Simulation summary

DD-r²SCANH gives Mg2KAlTe4 (space group I-42m, No. 121) a calculated smallest direct gap of 3.180 eV.
vdW-DF3-opt2 gives Sr4SbAsBr2 (space group P21/m) a calculated smallest direct gap of 0.832 eV.
mBJ predicts that CsRbH2Cl4 (space group I422, No. 97) (P = 0.5 GPa) has a calculated smallest direct gap of 7.966 eV.
rev-vdW-DF2 gives zirconium triselenide (space group P2_1/m, No. 11) ((001) in-plane biaxial strain of +2%) a calculated smallest direct gap of 0.660 eV.
DFT (r2SCAN) gives Pb2Zr3O8 (space group C2/m) (+0.5% biaxial strain in the (010) plane) a calculated smallest direct gap of 3.705 eV.
DD-RSH-CAM gives B8P6SbAs (space group Amm2) (-2.4% uniaxial strain along [001]) a calculated smallest direct gap of 1.543 eV.
GW (G0W0 from HSE06) gives Pb2ZrSnO6 (space group P4/mmm, No. 123) a calculated smallest direct gap of 3.561 eV and a median energy of the optical transitions of 7.289 eV.
DD-RSH-CAM gives CdZn4S2Se3 (space group Imm2, No. 44) ((100) in-plane biaxial strain of -3%) a calculated smallest direct gap of 2.987 eV.
DFT (r2SCAN) gives TeSeO4 (space group Ima2, No. 46) a calculated smallest direct gap of 3.467 eV.
hybrid DFT (HSE06) gives Sc2PbZrO6 (space group R3, No. 146) a calculated smallest direct gap of 4.352 eV and a median energy of the optical transitions of 8.151 eV.
BLYP predicts that Li2CdTe2 (space group P2_1/m, No. 11) (P = 0.5 GPa) has a calculated smallest direct gap of 0.494 eV.
rev-vdW-DF2 predicts that Mo4TeS7 (space group R3m, No. 160) has a calculated smallest direct gap of 1.443 eV.